| crystal | space group | method | remark | E_form [eV atom⁻¹] |
|---|---|---|---|---|
| HfCo2In | Fm-3m | SevenNet-l3i5 (machine-learned potential) | - | -0.32 |
| AgPbBr3 | Pm | MACE-MPA-0 (machine-learned potential) | - | -0.84 |
| Li2BaCaP2 | P-3m1 | optB88-vdW | - | -1.15 |
| InAlGa2Sb3As | Pm | PBEsol | - | -0.10 |
| Ti4NbMo3N4 | I4mm | BEEF-vdW | - | -0.99 |
| PtMoTe4 | P-6m2 | rVV10 | - | -0.08 |
| In3P2As | Pmn21 | PBEsol | - | -0.19 |
| Ta2Ru3 | I4/mmm | PBEsol | - | -0.21 |
| Be5Ti | P6/mmm | HSE06 | - | -0.22 |
| PdPtNi8 | P4/m | LDA | doubtful: it includes the strain energy of another functional's geometry | 0.02 |
| K2NaRbAg2Bi2 | Pm | r2SCAN | - | -0.39 |
| HfSnS2Se2 | Cm | r2SCAN+D3(BJ)-ATM | - | -1.06 |